Li2TaO3 (space group C2/m) (C2/m order) was studied in DFT (r2SCAN), where its unit-cell parameter a equals 5.231 angstrom, its b-axis length equals 8.789 angstrom, its lattice parameter c equals 5.239 angstrom, its ρ_calc equals 7.042 g/cc, its avg. NN distance rNN equals 2.013 angstrom and its β (conventional cell) equals 108.0 °. Within DFT (r2SCAN), YNiGe2 (space group Cmcm) (ε_biax = +2% in the (010) plane) is found to have a unit-cell parameter a of 4.184 angstrom, a b-axis length of 16.33 angstrom, a lattice parameter c of 4.188 angstrom, a ρ_calc of 6.798 g/cc, an avg. NN distance rNN of 2.509 angstrom and a shortest Ge–neighbor distance in the first coordination shell of 2.279 angstrom. Within DFT (r2SCAN), Zn4TaNbO9 (space group P3c1) is found to have a unit-cell parameter a of 5.183 angstrom, a lattice parameter c of 14.16 angstrom, a ρ_calc of 6.851 g/cc and an avg. NN distance rNN of 1.948 angstrom. WV3O8 (space group Cmmm) (ε_biax = -1% in the (001) plane) was studied in DFT (r2SCAN), where its unit-cell parameter a equals 6.410 angstrom, its b-axis length equals 6.501 angstrom, its lattice parameter c equals 5.889 angstrom, its ρ_calc equals 6.288 g/cc, its avg. NN distance rNN equals 1.917 angstrom and its shortest W–neighbor distance in the first coordination shell equals 1.926 angstrom. Within DFT (r2SCAN), LiAgCu4Ga2S8 (space group Amm2) (ε_biax = -1% in the (010) plane) is found to have a unit-cell parameter a of 7.559 angstrom, a b-axis length of 7.737 angstrom, a lattice parameter c of 10.23 angstrom, a ρ_calc of 4.245 g/cc, an avg. NN distance rNN of 2.276 angstrom and a shortest Ga–neighbor distance in the first coordination shell of 2.255 angstrom. Within DFT (PBEsol), Ca2CoNi3 (space group C2/m) is found to have a unit-cell parameter a of 8.564 angstrom, a b-axis length of 5.035 angstrom, a lattice parameter c of 4.943 angstrom, a ρ_calc of 5.948 g/cc, an avg. NN distance rNN of 2.616 angstrom and a β (conventional cell) of 124.4 °. InGa4PAs4 (space group R3m) was studied in DFT (r2SCAN), where its unit-cell parameter a equals 4.035 angstrom, its lattice parameter c equals 49.64 angstrom, its ρ_calc equals 5.154 g/cc and its avg. NN distance rNN equals 2.443 angstrom. TlSbTe2 (space group R-3m) (at 4.5 gigapascals) was studied in DFT (r2SCAN), where its unit-cell parameter a equals 4.346 angstrom, its lattice parameter c equals 22.53 angstrom, its ρ_calc equals 7.857 g/cc, its avg. NN distance rNN equals 3.087 angstrom, its shortest Te–neighbor distance in the first coordination shell equals 3.038 angstrom and its longest Te–neighbour distance in the first coordination sphere equals 3.235 angstrom. When TlSbTe2 (F5_1, R-3m) at ambient pressure is measured, a = 4.439, c = 23.2 Å. When TlSbTe2 (R-3m) at ambient pressure is measured, the density is 7.26 g/cm³. Within r²SCAN+rVV10, SnC6Si (space group Amm2) (+2% axial strain in the [010] direction) is found to have a unit-cell parameter a of 2.528 angstrom, a b-axis length of 7.457 angstrom, a lattice parameter c of 13.45 angstrom, a ρ_calc of 2.866 g/cc, an avg. NN distance rNN of 1.543 angstrom and a shortest Sn–neighbor distance in the first coordination shell of 2.216 angstrom. Within DFT (r2SCAN), Sn5STe4 (space group R-3m) (ε_biax = +2% in the (10-10) plane) is found to have a unit-cell parameter a of 4.396 angstrom, a lattice parameter c of 55.07 angstrom, a ρ_calc of 6.030 g/cc, an avg. NN distance rNN of 3.100 angstrom, a shortest S–neighbor distance in the first coordination shell of 2.926 angstrom and a longest S–neighbour distance in the first coordination sphere of 3.019 angstrom. Within DFT (r2SCAN), LaPd2GeSb (space group P4/nmm) is found to have a unit-cell parameter a of 4.501 angstrom, a lattice parameter c of 10.41 angstrom, a ρ_calc of 8.600 g/cc and an avg. NN distance rNN of 2.738 angstrom. AgIn3As2Te2 (space group P-4m2) was studied in DFT (r2SCAN), where its unit-cell parameter a equals 4.412 angstrom, its lattice parameter c equals 12.81 angstrom, its ρ_calc equals 5.709 g/cc and its avg. NN distance rNN equals 2.703 angstrom. Ca4Ag3Ge (space group R-3m) was studied in DFT (r2SCAN), where its unit-cell parameter a equals 5.158 angstrom, its lattice parameter c equals 25.65 angstrom, its ρ_calc equals 4.692 g/cc, its avg. NN distance rNN equals 3.126 angstrom, its shortest Ca–neighbor distance in the first coordination shell equals 3.100 angstrom and its longest Ca–neighbour distance in the first coordination sphere equals 3.661 angstrom. Zr4MoN4 (space group I4/m) was studied in DFT (r2SCAN), where its unit-cell parameter a equals 7.071 angstrom, its lattice parameter c equals 4.590 angstrom, its ρ_calc equals 7.479 g/cc, its avg. NN distance rNN equals 2.225 angstrom, its shortest Zr–neighbor distance in the first coordination shell equals 2.223 angstrom and its longest Zr–neighbour distance in the first coordination sphere equals 2.295 angstrom. Within DFT (r2SCAN), Hf2TiPd4P4 (space group Pm) (-1.5% uniaxial strain along [001]) is found to have a unit-cell parameter a of 6.396 angstrom, a b-axis length of 3.765 angstrom, a lattice parameter c of 7.313 angstrom, a ρ_calc of 9.001 g/cc, an avg. NN distance rNN of 2.433 angstrom and a shortest Ti–neighbor distance in the first coordination shell of 2.441 angstrom. Within r²SCAN+D3(BJ), C2H6Cl2SO (space group P21) (at 4 gigapascals) is found to have a unit-cell parameter a of 5.265 angstrom, a b-axis length of 6.532 angstrom, a lattice parameter c of 7.433 angstrom, a ρ_calc of 1.990 g/cc, an avg. NN distance rNN of 1.336 angstrom and a shortest H–neighbor distance in the first coordination shell of 1.081 angstrom. HfTi2SSe5 (space group P3m1) was studied in r²SCAN+rVV10, where its unit-cell parameter a equals 3.602 angstrom, its lattice parameter c equals 18.17 angstrom, its ρ_calc equals 5.704 g/cc and its avg. NN distance rNN equals 2.564 angstrom. Cu2MoCl6 (space group R-3) was studied in r²SCAN+D3(BJ), where its unit-cell parameter a equals 6.203 angstrom, its lattice parameter c equals 17.37 angstrom, its ρ_calc equals 3.750 g/cc, its avg. NN distance rNN equals 2.233 angstrom, its shortest Cl–neighbor distance in the first coordination shell equals 2.211 angstrom and its longest Cl–neighbour distance in the first coordination sphere equals 2.410 angstrom. Within DFT (r2SCAN), TaWMo2C4 (space group P3m1) (+1% biaxial strain in the (0001) plane) is found to have a unit-cell parameter a of 2.974 angstrom, a lattice parameter c of 11.33 angstrom, a ρ_calc of 11.57 g/cc, an avg. NN distance rNN of 2.209 angstrom, a shortest C–neighbor distance in the first coordination shell of 2.189 angstrom and a longest C–neighbour distance in the first coordination sphere of 2.277 angstrom. Within PBE+U, Rb4Mn2O5 (space group C2/c) is found to have a unit-cell parameter a of 7.290 angstrom, a b-axis length of 17.78 angstrom, a lattice parameter c of 7.389 angstrom and a β (conventional cell) of 103.5 °. MgCdZn2O4 (space group R3m) (-2% uniaxial strain along [0001]) was studied in DFT (r2SCAN), where its unit-cell parameter a equals 3.312 angstrom, its lattice parameter c equals 32.28 angstrom, its ρ_calc equals 5.385 g/cc, its avg. NN distance rNN equals 1.978 angstrom, its shortest Mg–neighbor distance in the first coordination shell equals 1.949 angstrom and its longest Mg–neighbour distance in the first coordination sphere equals 1.992 angstrom. BeTe (space group P42/mnm) was studied in DFT (r2SCAN), where its unit-cell parameter a equals 6.889 angstrom, its lattice parameter c equals 4.016 angstrom, its ρ_calc equals 4.760 g/cc and its avg. NN distance rNN equals 2.430 angstrom. In experiments on BeTe (zincblende, F-43m), the density is 5.09 g/cm³ (calculated density). Y2FeC (space group Immm) (ε_biax = -0.5% in the (001) plane) was studied in DFT (PBEsol), where its unit-cell parameter a equals 3.481 angstrom, its b-axis length equals 3.614 angstrom, its lattice parameter c equals 12.71 angstrom, its ρ_calc equals 5.103 g/cc, its avg. NN distance rNN equals 2.104 angstrom and its shortest Fe–neighbor distance in the first coordination shell equals 1.807 angstrom. Within DFT (r2SCAN), CdMnTe2 (space group Cm) (ε_biax = +1% in the (001) plane) is found to have a unit-cell parameter a of 7.941 angstrom, a b-axis length of 4.622 angstrom, a lattice parameter c of 7.824 angstrom, a ρ_calc of 5.193 g/cc, an avg. NN distance rNN of 2.771 angstrom and a shortest Te–neighbor distance in the first coordination shell of 2.743 angstrom.